When Na$_4$Nb$_3$O$_{12}$Ta in Im-3m, cubic is calculated with SevenNet-0 (machine-learned potential) (remark: doubtful: the cell and its end members may not have kept one structure), the formation energy referenced to the Pm-3m phases of NaTaO$_3$ and NaNbO$_3$ is 0.618 meV atom⁻¹. When Na$_3$Nb$_2$O$_9$Ta in P-3m1, trigonal is calculated with PBE (remark: doubtful: the cell and its end members may not have kept one structure), the formation energy referenced to the Pm-3m phases of NaTaO$_3$ and NaNbO$_3$ is 0.325 meV atom⁻¹.